Computed values

(010) monoclinic Sn2SiGe3 surface (space group Cm), 8.5 Å film, hydrogen-capped
functional: GGA-PBEsol
VBM depth below vacuum: 4.59 eV

YScN2, (110)-oriented slab, about 10 Å thick ({100} on the underlying cubic axes), with In for the outermost Y
functional: revTPSS
VBM depth below vacuum: 4.10 eV

Bi3SbS3Te3 (space group Pm), sheet, 2 layers
functional: HSE06@PBE
remark: doubtful
VBM depth below vacuum: 5.61 eV

(100) orthorhombic BaScO2I surface (space group Cmcm), 6.0 Å film
functional: revPBE
VBM depth below vacuum: 5.59 eV

(001) monoclinic NiNbO4 surface (space group P2/c), 9.9 Å film
functional: r²SCAN
VBM depth below vacuum: 7.57 eV

trigonal SiH (space group P-3m1), freestanding sheet, 1 layer
functional: rev-vdW-DF2
VBM depth below vacuum: 5.30 eV

Sc2AlN3, (10-10) film, about 8 Å thick ({211} on the underlying cubic axes), with Ga for the outermost Sc
functional: GGA-PBEsol
VBM depth below vacuum: 5.23 eV

(001) monoclinic LuTaO4 surface (space group P2/c), 5.2 Å film
functional: PBE+rVV10L
VBM depth below vacuum: 6.77 eV